DFT results

| compound | symmetry | system | theory | result | experiment |
|---|---|---|---|---|---|
| MnN | F-43m | double counting: fixed, bands: pbesol, kelvin: 600 | PBEsol+DMFT at 600 K with no U on the anions and a fixed double counting | magnetic ions' share of the states at the poorer edge of the gap by DMFT, taken as 0 if there is no gap or a wide band sets it 0.00 % | - |
| CuF4Sc2Te2 | Cmcm | - | r²SCAN+rVV10 | volume 19.7 Å³ per atom | - |
| CCl7Tc | P-1 | - | r²SCAN+rVV10 | density 2.75 g/cm³; energy above competing phases 111 meV/atom; cohesive energy 3.22 eV/atom | - |
| Fe4Mg3MnMo4O16 | C2/m | - | r²SCAN+U, by a search for non-collinear orders | net moment with spins free to turn 8.94 μB per formula unit | - |
| AlFeGaN4Sc | Pc | - | DFT (r2SCAN) | net moment 0.00 μB per atom | - |
| Re3HSe4 | Cmcm | - | r²SCAN+rVV10 | shear modulus 30 GPa; Young's modulus 76 GPa | - |
| Mg3O4V | P63/mmc | - | DFT (r2SCAN) | shear modulus 128 GPa; Young's modulus 307 GPa | - |
| GaNTi | R-3m | - | DFT (r2SCAN) | density 5.08 g/cm³; energy above competing phases 365 meV/atom; cohesive energy 5.03 eV/atom; states at Fermi level 0.30 per eV per atom | - |
| Cl4Fe2O | P21/m | - | r²SCAN+U+rVV10 | volume 19.9 Å³ per atom | - |
| SrTe | Cmcm | - | r²SCAN+rVV10 | energy of formation -1.89 eV per atom | - |
| Sb2Se5W | P3 | - | r²SCAN+rVV10 | volume 26.2 Å³ per atom | - |
| OZn | Cmmm | - | DFT (r2SCAN) | energy of formation -1.49 eV per atom | OZn (hexagonal, P63mc): formation enthalpy = -350.5 kJ/mol (298 K) |